Calculated properties

CCSD(T)//ωB97X-D3(BJ) predicts that the SnCl + GeH3Cl abstraction channel of the gas-phase SnCl2 + GeH3 reaction (remark: the same calculation in ωB97M-V missed its lab check on activation energies; its basis overbinds saddles with such heavy atoms, so the barrier is probably too low) has an activation enthalpy at 298 K (from separated reactants, doublet path) of -5.4 kJ/mol.